Simulation summary

Task: estimate the HSE06 result for the (100) surface of Sc4AsS3 (space group I4/mmm) (10.4 Å film).
Answer: calculated bandgap energy 0.00 eV

Task: estimate the HSE06 result for a (110) slab of orthorhombic AuPd2Hf2 (space group Cmcm, no. 63) (9.3-Å-thick slab).
Answer: calculated bandgap energy 0.00 eV

Q: What does HSE06 give for a (11-20) slab of rhombohedral ordered Cd0.6Hg0.4S0.2Te0.8 (space group R3m, no. 160) (4.5-Å-thick slab)?
A: The calculated bandgap energy is 2.45 eV.

Task: estimate the vdW-DF3-opt1 result for a (10-11) slab of rhombohedral Al4Rh3 (space group R-3m, no. 166) (10.7-Å-thick slab).
Answer: calculated bandgap energy 0.00 eV

Q: What does r2SCANh give for AlInN2 (space group P3m1)?
A: The calculated bandgap energy is 2.05 eV.
When Al0.5In0.5N (alloy, wurtzite, P63mc) is measured, the optical gap is 2.56 eV (film, sputtered on sapphire, degenerate n-type 10^20-10^21 cm-3, Burstein-Moss shifted).

Task: estimate the EV93 result for Ba2ZnAl2 (space group Immm).
Answer: calculated bandgap energy 0.00 eV

Q: What does MS-PBEl give for a (100) slab of tetragonal Fe4YAs2 (space group P4_2/mnm, no. 136) (10.7-Å-thick slab)?
A: The calculated bandgap energy is 0.00 eV.

Q: What does rev-vdW-DF2 give for the (100) surface of Sr3Al2Sn2 (space group Immm) (6.7 Å film)?
A: The calculated bandgap energy is 0.00 eV.

Q: What does WC give for Sc4Li2Al3Ga (space group Amm2)?
A: The calculated bandgap energy is 0.00 eV.

Q: What does HSE06 give for the (110) surface of Fe4Pt3Ni (space group P4/mmm) (9.4 Å film)?
A: The calculated bandgap energy is 0.00 eV.

Q: What does LDA give for LiBaGaP2 (space group C2/m)?
A: The calculated bandgap energy is 0.45 eV.

Task: estimate the HSE06 result for a (110) slab of cubic SnInCu (space group F-43m, no. 216) (4.5-Å-thick slab).
Answer: calculated bandgap energy 0.00 eV